DFT results

TaO(AsO4) (Cc, #9) by r2SCAN meta-GGA -> clamped-ion dielectric permittivity ε(∞) 3.85, wavenumber of the lowest optical phonon at the Γ point 62 cm^-1, highest phonon frequency at Γ with the non-analytical term correction 1023 cm^-1, mean wavenumber of the polar vibrational modes 90 cm^-1
TlLuAu2Br6 (P1, #1) by HSEsol -> clamped-ion dielectric permittivity ε(∞) 3.67, wavenumber of the lowest optical phonon at the Γ point 16 cm^-1, highest phonon frequency at Γ with the non-analytical term correction 248 cm^-1
calcite lutetium borate by r2SCAN meta-GGA -> clamped-ion dielectric permittivity ε(∞) 3.26, wavenumber of the lowest optical phonon at the Γ point 104 cm^-1, highest phonon frequency at Γ with the non-analytical term correction 1377 cm^-1
MnSi3P5 (P1, #1) by r2SCAN meta-GGA -> clamped-ion dielectric permittivity ε(∞) 16.81, lowest optical phonon frequency 212 cm^-1, highest phonon frequency at Γ with the non-analytical term correction 527 cm^-1, largest principal refractive index 4.32, average Born effective charge of Mn -7.46 e
Y3SbTe6 (C2/m, #12) by r2SCAN meta-GGA -> clamped-ion dielectric permittivity ε(∞) 10.09
LiFeF4 (P21/c, #14) by HSE06, on the structure from r2SCAN+U -> clamped-ion dielectric permittivity ε(∞) 2.38
Bi2As2O5S (P-1, #2) by r2SCAN meta-GGA -> clamped-ion dielectric permittivity ε(∞) 5.87
Cr4Ti5GeO18 (P-1) by HSEsol -> clamped-ion dielectric permittivity ε(∞) 5.30, wavenumber of the lowest optical phonon at the Γ point 126 cm^-1, highest phonon frequency at Γ with the non-analytical term correction 895 cm^-1, Δn(0) 2.02, wavenumber of the lowest infrared-active vibration 126 cm^-1
BaSiO2(CN2) (Cm, #8) by PBE0 -> clamped-ion dielectric permittivity ε(∞) 2.57, wavenumber of the lowest optical phonon at the Γ point 68 cm^-1, highest phonon frequency at Γ with the non-analytical term correction 2314 cm^-1
La2Cu2O5 (Pbam, #55) by HSE06, on the structure from r2SCAN+U -> clamped-ion dielectric permittivity ε(∞) 5.29
ZnIn3AsSe4 (P1) by r2SCAN meta-GGA -> clamped-ion dielectric permittivity ε(∞) 7.58
Sb4BO6(BO3) (P21) by HSEsol -> clamped-ion dielectric permittivity ε(∞) 2.86, wavenumber of the lowest optical phonon at the Γ point 14 cm^-1, highest phonon frequency at Γ with the non-analytical term correction 1486 cm^-1